Calculated properties

a-Si₃N₄ with an areal density of 4.3 per nm² for NH₂ and 4.3 per nm² for NH, reaction HCOOH → O2CH* + H* (by O-H scission, opening one of the surface's Si-N bonds), A = 1.16 nm², P = 10 Pa | transition-state theory on r²SCAN+rVV10 (remark: this method missed its lab check on sticking probabilities; its edge-sharing tetrahedra may be unusually reactive; one patch of a glass that a learned potential made; the product can fall back, so it assumes a further step that takes 1 s; the saddle may be that of another motion; the slab has a lower form; with estimated vibrations) | log10 of the site-normalised net rate (s⁻¹) at 150 °C, parallel reactions not considered: -2.4 | log10 of the site-normalised net rate (s⁻¹) at 250 °C, parallel reactions not considered: -4.5 | log10 of the site-normalised net rate (s⁻¹) at 350 °C, parallel reactions not considered: -5.9 | log10 of the site-normalised net rate (s⁻¹) at 450 °C, parallel reactions not considered: -6.9
a-SiO₂ with an OH site density of 4.1 sites/nm², reaction [C6H4N3]* + Ru(tmm)(CO)3 → [C6H4N3]Ru(tmm)(CO)2* + CO (Ru(tmm)(CO)3 = tricarbonyl(trimethylenemethane)ruthenium) at a full inhibitor layer of benzotriazole (bound by benzotriazole + OH* → C6H4N3* + H2O; 2.1 per nm²), A = 1.45 nm², P = 10 Pa | transition-state theory on ωB97M-V//r²SCAN+rVV10 (remark: not checked against measurements; from a constrained structure, not a true saddle; one patch of a glass that a learned potential made; the separated products may be too high; the slab has a lower form; the true top may be higher; with estimated vibrations) | log10 of the site-normalised net rate (s⁻¹) at 150 °C, parallel reactions not considered: -4.8 | log10 of the site-normalised net rate (s⁻¹) at 250 °C, parallel reactions not considered: -4.2 | log10 of the site-normalised net rate (s⁻¹) at 350 °C, parallel reactions not considered: -3.8
bare W(110), reaction HfCp(NMe2)3 → Hf(C5H5)(NMe2)2* + NMe2* (HfCp(NMe2)3 = (cyclopentadienyl)tris(dimethylamido)hafnium) at a full inhibitor layer of isopropanol (bound by iPrOH → C3H7O* + ½ H2; 4.0 per nm²), less one molecule per cell,, 1.48 nm² cell, gas at 10 Pa | transition-state theory on r²SCAN+rVV10 (remark: not checked against measurements; a product has no bond to the surface, and might desorb; an unconfirmed saddle; the inhibitors move aside, over an unknown barrier; the product can fall back, so it assumes a further step that takes 1 s; with estimated vibrations) | log10 of the site-normalised net rate (s⁻¹) at 150 °C, parallel reactions not considered: -28.2 | log10 of the site-normalised net rate (s⁻¹) at 250 °C, parallel reactions not considered: -26.2 | log10 of the site-normalised net rate (s⁻¹) at 350 °C, parallel reactions not considered: -25.2
bare Ru(0001), reaction Zr(NMe2)4 → Zr(NMe2)3* + NMe2* (Zr(NMe2)4 = tetrakis(dimethylamido)zirconium), 1.01 nm² cell, gas at 10 Pa | transition-state theory on rev-vdW-DF2//r²SCAN+rVV10 (remark: this method missed its lab check on sticking probabilities; crowded by its periodic images; the product can fall back, so it assumes a further step that takes 1 s; with estimated vibrations) | log10 of the site-normalised net rate (s⁻¹) at 150 °C, parallel reactions not considered: 1.2 | log10 of the site-normalised net rate (s⁻¹) at 250 °C, parallel reactions not considered: 0.9 | log10 of the site-normalised net rate (s⁻¹) at 350 °C, parallel reactions not considered: 0.7 | log10 of the site-normalised net rate (s⁻¹) at 450 °C, parallel reactions not considered: 0.6